{"formula": "InSnNb2S4", "sg": "R-3m", "xc": "r2SCAN+rVV10", "formation enthalpy [eV per atom]": -1.00}
{"formula": "N8Na2Ta5", "sg": "P2/m", "xc": "r2SCAN meta-GGA", "V/N [Å³ per atom]": 11.7}
{"formula": "germanium telluride", "sg": "Pnma", "xc": "HSE06 with spin-orbit coupling", "Eg,dir − Eg (HSE06+SOC) [eV]": 0.29, "decrease in the HSE06 bandgap on including SOC [eV]": 0.06}
{"formula": "HO3P2", "sg": "P1", "xc": "r2SCAN meta-GGA", "volumetric mass density [g/cm^3]": 1.76, "atomisation energy per atom [eV per atom]": 4.46}
{"formula": "HfSe2Cl2", "sg": "C2/m", "case": "(001) surface", "xc": "r2SCAN+rVV10", "surface energy [J/m^2]": 0.13}
{"formula": "Nb2S3", "sg": "P-31m", "xc": "DFT (PBEsol)", "volumetric mass density [g/cm^3]": 5.43, "formation energy ΔEcp relative to the most competing phases [meV atom⁻¹]": 16, "total DOS at the Fermi energy [per eV per atom]": 0.30, "measured": "Nb2S3 (phase not stated): density = 5.9 g/cm³ (pycnometry)"}
{"formula": "magnesium boron nitride", "sg": "P63/mmc", "xc": "DD-r2SCANH", "calculated Eg [eV]": 3.53}
{"formula": "Ba2CoNbO6", "sg": "I4/mmm", "xc": "r2SCAN meta-GGA", "remark": "the magnetic order is undecided", "largest local moment [μB]": 2.91, "saturation magnetization [T]": 0.35, "energy advantage of parallel spin alignment over the best alternative arrangement [meV per magnetic atom]": -2}
{"formula": "Nb2Al2C", "sg": "P63/mmc", "xc": "r2SCAN meta-GGA", "volumetric mass density [g/cm^3]": 5.26, "atomisation energy per atom [eV per atom]": 5.94, "total DOS at the Fermi energy [per eV per atom]": 0.345}
{"formula": "Cu2O3Ti", "sg": "Pccm", "xc": "r2SCAN meta-GGA", "shear modulus [GPa]": 23, "elastic modulus (E) [GPa]": 65}
{"formula": "InSiO3", "sg": "C2/c", "xc": "r2SCAN meta-GGA", "volumetric mass density [g/cm^3]": 4.98, "formation energy ΔEcp relative to the most competing phases [meV atom⁻¹]": 130, "atomisation energy per atom [eV per atom]": 5.43}
{"formula": "B14O", "sg": "R3m", "case": "(11-20) surface", "xc": "r2SCAN meta-GGA", "surface energy [J/m^2]": 2.00}